DFT results

BiSb3Se2Te4, neutral Sb-on-Se antisite (next to 1 Bi and 5 Sb) in a sheet, 20-atom cell by r²SCAN (remark: doubtful) → total magnetization of the cell 0.333 μB, largest atomic spin magnetic moment 0.046 μB
WMo3S8 (Pmm2), neutral Mo interstitial, 24-atom cell by optB86b-vdW (remark: doubtful) → total magnetization of the cell 0.002 μB
cubic BaF2, K_{Ba}, 1/8 substitution by GGA-PBE → total magnetization of the cell 1 μB, largest atomic spin magnetic moment 0.097 μB
rhombohedral ordered Ga0.5Al1.5O3 (R3, No. 146), Vac_{Al}[0] (site 2 of 3), supercell of 40 atoms by GGA-PBE → total magnetization of the cell 3 μB, largest atomic spin magnetic moment 0.352 μB
trigonal ordered Ge0.25Si0.75C (P3m1, No. 156), Vac_{Ge}[0], supercell of 32 atoms by GGA-PBE (remark: doubtful: the moment doesn't fit the electron count, so bands are partly filled on this k-mesh) → total magnetization of the cell 0.563 μB, largest atomic spin magnetic moment 0.162 μB
tetragonal ordered Hf0.75Ti0.25O2 (I-42m, No. 121), H_{i}[0], supercell of 24 atoms by LDA → total magnetization of the cell 1 μB, largest atomic spin magnetic moment 0.527 μB
B20 CoGe, Vac_{Ge}[0], supercell of 32 atoms by GGA-PBEsol (remark: doubtful: the moment doesn't fit the electron count, so bands are partly filled on this k-mesh) → total magnetization of the cell 4.697 μB, largest atomic spin magnetic moment 0.553 μB
hexagonal MoVS2Se2 (P-6m2, No. 187), Mo_{V}[0], supercell of 24 atoms by r²SCAN → total magnetization of the cell 1.989 μB, largest atomic spin magnetic moment 0.738 μB
trigonal PbZnSSe (P3m1, No. 156), Sb_{Pb} (4-fold site), 1/8 substitution by LDA (remark: doubtful: the moment doesn't fit the electron count, so bands are partly filled on this k-mesh) → total magnetization of the cell 0.502 μB, largest atomic spin magnetic moment 0.086 μB
YInGa2N4 (I-4), Pb substituting for Y, 1 in 4 by GGA-PBEsol (remark: doubtful) → total magnetization of the cell 0.373 μB, largest atomic spin magnetic moment 0.054 μB
tetragonal Sr2HfZrO6 (I4/m, No. 87), N_{O} (6-fold site), 1/24 substitution by r²SCAN → total magnetization of the cell 1 μB, largest atomic spin magnetic moment 0.582 μB
trigonal In2GaN3 (P3m1, No. 156), In_{i}[0], supercell of 36 atoms by GGA-PBE (remark: doubtful: the moment doesn't fit the electron count, so bands are partly filled on this k-mesh) → total magnetization of the cell 0.587 μB, largest atomic spin magnetic moment 0.085 μB